At the HSE06-D3(BJ)//r2SCAN+rVV10 with a CCSD(T) cluster correction level, the etch step (*O)2SiF2 + HF(g) + HF(g) → (*O)SiF3 + *OH + HF(g) (HF breaking the Si-O back bond, with a second HF as the proton's relay; once the site has reacted with 2 HF) on bare α-quartz SiO2(0001), closed by siloxane bridges (1.44 nm² cell) (remark: not checked against measurements; a better way to the gas may need less) shows a desorption energy of the gas-phase product of 0.30 eV.

At the HSE06-D3(BJ)//r2SCAN+rVV10 level, the etch step (*N)2(*NH)SiH + HF(g) + HF(g) → (*N)(*NH)SiHF + *NH + HF(g) (HF breaking the Si-N back bond (to *N), with a second HF as the proton's relay) on β-Si3N4(0001) with 6.0 Si-H and 6.0 NH per nm² (1.50 nm² cell) (remark: not checked against measurements; a better way to the gas may need less) shows a desorption energy of the gas-phase product of 0.36 eV.

At the r2SCAN+rVV10 level, the reaction Al(CH3)2* + H* → AlCH3* + CH4(g) (elimination from an adsorbed fragment; the group's CH3 leaves with the other site's H) at two bonded surface atoms (Ga-H and N-Al(CH3)2) on GaN (10-10) surface, otherwise clean (periodic surface cell, 1.32 nm²) (remark: not checked against measurements; the surface rearranged as it relaxed) shows a desorption energy of the gaseous product of 0.29 eV.